{"formula": "fluorinated m-HfO2(-111) (18.3 F/nm²)", "case": "one impact of a neutral 25 eV Kr atom, incident along the normal, aimed at a point 0.1 Å from the highest Hf atom, on a line that passes 0.54 Å from F 1.8 Å above the top and 0.10 Å from Hf at the top, slab at 0 K, at the moment of the greatest force on the projectile", "xc": "PBEsol on r²SCAN geometries", "remark": "not checked against measurements; one trajectory, not a mean", "potential energy (relative to the slab at rest and the projectile far away) [eV]": 6.28}
{"formula": "pristine tungsten (110) surface", "case": "one impact of a neutral 75 eV Ar atom, incident along the normal, aimed at a point 0.1 Å from the highest W atom, on a line that passes 0.10 Å from W at the top and 1.48 Å from W 2.1 Å below the top, slab at 0 K, at the moment of the greatest force on the projectile", "xc": "RPBE on r²SCAN geometries", "remark": "not checked against measurements; one trajectory, not a mean", "potential energy (relative to the slab at rest and the projectile far away) [eV]": 63.80}
{"formula": "monolayer of MoS2", "case": "one impact of a neutral 75 eV Ar atom, incident along the normal, aimed at a point 0.1 Å from the highest atom, which is S, on a line that passes 0.10 Å from S at the top and 1.73 Å from Mo 1.6 Å below the top, slab at 0 K, at the moment of the greatest force on the projectile", "xc": "RPBE on r²SCAN geometries", "remark": "not checked against measurements; one trajectory, not a mean", "potential energy (relative to the slab at rest and the projectile far away) [eV]": 34.96}
{"formula": "clean Si(100)-p(2×2) with buckled dimers", "case": "one impact of a neutral 50 eV Xe atom, incident along the normal, on a line that passes 1.79 Å from Si at the top and 0.84 Å from Si 1.4 Å below the top, slab at 0 K, at the moment of the greatest force on the projectile", "xc": "PBEsol on r²SCAN geometries", "remark": "not checked against measurements; one trajectory, not a mean", "potential energy (relative to the slab at rest and the projectile far away) [eV]": 9.80}
{"formula": "bare Cu(111)", "case": "one impact of a neutral 5 eV Cl atom, incident along the normal, on a line that passes 0.71 Å from Cu at the top and 1.90 Å from Cu at the top, slab at 0 K, at the moment of the greatest force on the projectile", "xc": "r²SCAN", "remark": "not checked against measurements; one trajectory, not a mean", "potential energy (relative to the slab at rest and the projectile far away) [eV]": 1.47}
{"formula": "amorphous Al2O3 with no surface termination", "case": "one impact of a neutral 25 eV Ar atom, incident along the normal, aimed at a point 0.1 Å from the highest Al atom, on a line that passes 0.10 Å from Al 0.5 Å below the top and 1.69 Å from O at the top, slab at 0 K, at the moment of the greatest force on the projectile", "xc": "PBEsol on r²SCAN geometries", "remark": "not checked against measurements; one trajectory, not a mean; a learned potential made the glass", "potential energy (relative to the slab at rest and the projectile far away) [eV]": 12.79}
{"formula": "freely suspended single-layer graphene", "case": "one impact of a neutral 15 eV Ar atom, incident along the normal, aimed at a point 0.1 Å from the middle of the widest gap between the top atoms, on a line that passes 1.32 Å from C at the top and 1.36 Å from C at the top, slab at 0 K, at the moment of the greatest force on the projectile", "xc": "RPBE on r²SCAN geometries", "remark": "not checked against measurements; one trajectory, not a mean", "potential energy (relative to the slab at rest and the projectile far away) [eV]": 10.00}
{"formula": "restructured variant of non-crystalline Si3N4 carrying both NH and F", "case": "one impact of a neutral 25 eV H atom, incident along the normal, aimed at a point 0.1 Å from the highest Si atom, on a line that passes 0.69 Å from F 0.6 Å above the top and 0.10 Å from Si 0.8 Å below the top, slab at 0 K, at the moment of the greatest force on the projectile", "xc": "r²SCAN+rVV10 on r²SCAN geometries", "remark": "not checked against measurements; one trajectory, not a mean; a learned potential made the glass", "potential energy (relative to the slab at rest and the projectile far away) [eV]": 19.49}
{"formula": "Si0.5Ge0.5(100)-2×1 passivated with one chlorine atom per dimer atom", "case": "one impact of a neutral 50 eV Ar atom, incident along the normal, aimed at a point 0.1 Å from the highest Si atom, on a line that passes 0.64 Å from Cl 1.9 Å above the top and 0.10 Å from Si at the top, slab at 0 K, at the moment of the greatest force on the projectile", "xc": "PBEsol on r²SCAN geometries", "remark": "not checked against measurements; one trajectory, not a mean", "potential energy (relative to the slab at rest and the projectile far away) [eV]": 19.59}
{"formula": "amorphous SiO2 with 4.1 Si-CH3 per nm²", "case": "one impact of a neutral 25 eV Ar atom, incident along the normal, on a line that passes 1.54 Å from O 3.2 Å below the top and 1.40 Å from O 5.8 Å below the top, slab at 0 K, at the moment of the greatest force on the projectile", "xc": "HSE06 on r²SCAN geometries", "remark": "not checked against measurements; one trajectory, not a mean; a learned potential made the glass", "potential energy (relative to the slab at rest and the projectile far away) [eV]": 14.75}
{"formula": "monolayer of WSe2", "case": "one impact of a neutral 5 eV O atom, incident along the normal, on a line that passes 0.51 Å from Se at the top and 1.48 Å from W 1.7 Å below the top, slab at 0 K, at the moment of the greatest force on the projectile", "xc": "r²SCAN+rVV10 on r²SCAN geometries", "remark": "not checked against measurements; one trajectory, not a mean", "potential energy (relative to the slab at rest and the projectile far away) [eV]": 3.57}
{"formula": "pristine ruthenium (0001) surface", "case": "one impact of a neutral 75 eV Ar atom, incident along the normal, aimed at a point 0.1 Å from the highest Ru atom, on a line that passes 0.10 Å from Ru at the top and 1.48 Å from Ru 2.0 Å below the top, slab at 0 K, at the moment of the greatest force on the projectile", "xc": "r²SCAN+rVV10 on r²SCAN geometries", "remark": "not checked against measurements; one trajectory, not a mean", "potential energy (relative to the slab at rest and the projectile far away) [eV]": 55.07}
{"formula": "pristine molybdenum (110) surface", "case": "one impact of a neutral 75 eV Ar atom, incident along the normal, aimed at a point 0.1 Å from the highest Mo atom, on a line that passes 0.10 Å from Mo at the top and 1.47 Å from Mo 2.1 Å below the top, slab at 0 K, at the moment of the greatest force on the projectile", "xc": "r²SCAN", "remark": "not checked against measurements; one trajectory, not a mean", "potential energy (relative to the slab at rest and the projectile far away) [eV]": 54.20}
{"formula": "pristine (100) facet of TiN", "case": "one impact of a neutral 25 eV H atom, incident along the normal, aimed at a point 0.1 Å from the highest Ti atom, on a line that passes 0.10 Å from Ti 0.2 Å below the top and 0.10 Å from N 2.2 Å below the top, slab at 0 K, at the moment of the greatest force on the projectile", "xc": "r²SCAN", "remark": "not checked against measurements; the pseudopotentials make the closest collision's repulsion too high; one trajectory, not a mean; leaves out the loss to the electrons, which may be larger", "potential energy (relative to the slab at rest and the projectile far away) [eV]": 24.36}